When the reaction SiH2N(CH3)2* → SiHN(CH3)2* + H* on Ni/Si-terminated NiSi(010) (axes b < a < c) is calculated with optB88-vdW//rev-vdW-DF2 (remark: the same calculation in rev-vdW-DF2 missed its lab check), the Ea from the adsorbed reactant is 0.18 eV.
When a surface Ga atom (bonded to 3 O, and to Cl of the adsorbate; 1.1 Å below the adsorbate-free surface's top heavy atom) beside reacted SiHCl3 (split into Cl2HSi (on O and Zn) and Cl (on Ga)) on pristine surface of amorphous InGaZnO4 (adsorbate coverage of 0.86 per nm²) is calculated with HSE06 ΔSCF on r²SCAN+rVV10 geometries (remark: its lab check passed, but had no case like this; one small patch, and a learned potential made the glass; its calibration, in a metal, may not carry over; other products may be lower), the Ga 2p3/2 binding energy (referenced to the vacuum level of the adsorbate-free surface, calibrated to one measured line) is 1123.84 eV.
We ran PBE0-D3(BJ)/SMD//B3LYP-D4 with no outer waters on the aqueous-phase transformation of octahedral [GaCl2(H2O)4]⁺ (S = 0) into trigonal bipyramidal [GaCl2(H2O)3]⁺ (S = 0) (atom balance closed with H2O(liq)) (remark: not checked against measurements) and found that its change in standard Gibbs free energy at 25 °C is 9.0 kJ/mol.
When the reaction Zr(NMe2)4 → C8H23N4Zr* + H* (by C-H scission; Zr(NMe2)4 = tetrakis(dimethylamido)zirconium) on bare Co(0001) (0.84 nm² cell) is calculated with optB88-vdW//r²SCAN+rVV10 (remark: not checked against measurements), the energy of the adsorbed products relative to the separated reactants, with surface annealing is -2.59 eV.
We ran B2GP-PLYP-D3(BJ)//ωB97X-D3(BJ) on the TiHCl2 + H⁺ + 2e⁻ channel in the electron ionization of gas-phase TiH2Cl2 (remark: not checked against measurements) and found that its thermodynamic threshold energy at 0 K is 15.78 eV.
We ran HSE06 on r²SCAN geometries on an In atom (bonded to 5 O at 2.06 to 2.29 Å) in amorphous In-Ga-Zn-O (In:Ga:Zn = 10:1:1) (defect-free, melt-quenched sample 1) (remark: such values missed their lab check, which had only other elements; a learned potential made the glass; the sign means little, as η is near 1) and found that its quadrupole coupling constant C_Q of ¹¹⁵In is 190 MHz.
When a Fe substitutional on Si (Fe_Si) in 4H-SiC (space group P6_3mc, hexagonal) (4H, Si(h) site, q = +1, S = 1/2) is calculated with r2SCAN meta-GGA, the Fe off-site displacement Δr is 0.01 Å.
When the aqueous cleavage of the Sn-O bond of Sn(OH)3-OSn(OH)3 (a cluster model of SnO2) by HF2⁻ (1 further explicit water, etchant at 1 mol/L, a path on which the metal first binds the new group) is calculated with ωB97M-V/SMD//B3LYP-D4 (remark: this method missed its lab check; includes the metal's uptake of water; the metal may hold too few waters; with so few waters the separated reactants lie too high, so the etchant seems too reactive; forms with a further bridge, which can be much lower, were left out), the third-intermediate free energy relative to infinitely separated reactants (non-water ligand added to the metal, bond still intact, T = 25 °C) is -123.2 kJ/mol, the ΔG_TS4 relative to the sum of the isolated reactants (Sn-O scission, T = 25 °C) is -78.1 kJ/mol and the Gibbs free energy change from the separated reactants to the product complex at 25 °C is -81.0 kJ/mol.
When a vacant Al site (Va_Al) in θ-Al2O3 (charge -1, spin 1, on the Al site with 4 O at a mean 1.77 Å, about C2h symmetry, nucleus: Al with 6 O at 1.85 to 2.02 Å, 1.89 Å from the atom with the most spin, mean of 4 alike) is calculated with HSE06 hybrid DFT (remark: the isotropic part lacks core polarization), the smallest-magnitude principal value of the ²⁷Al hyperfine tensor is -11.0 MHz, the principal ²⁷Al hyperfine coupling of second-largest magnitude is -12.9 MHz and the aluminum-27 A-tensor principal value with the largest magnitude is -13.0 MHz.
When gaseous Ir(acac)3 (acac: acetylacetonato) is calculated with PBE0-D3(BJ), the molecular dipole is 0.01 D, the E(HOMO) is -5.66 eV, the computed H-L gap is 4.68 eV, the zero-point vibrational energy (ZPVE) is 898.5 kJ/mol, the S°(298 K) is 684 J/(mol K) and the harmonic wavenumber of the most intense infrared absorption is 1634 cm-1.
We ran PBE0-D3(BJ) on the gas-phase reaction CCl2 → CCl + Cl and found that its DH_298 (bond dissociation enthalpy) is 328.2 kJ/mol and its ΔrS(298 K, 1 bar) is 124 J/(mol K).
When Sb on Ga's site in wurtzite GaN (space group P63mc) (neutral, 1e20 defects/cm³, 300 K, relaxation-time approximation) is calculated with HSE06 (partly with r²SCAN force constants) + T-matrix and Boltzmann transport (remark: the same calculation in r2SCAN missed its lab check), the 50% accumulation frequency of the lattice thermal conductivity is 1.8 THz and the phonon mean free path at 50% cumulative thermal conductivity is 630 nm.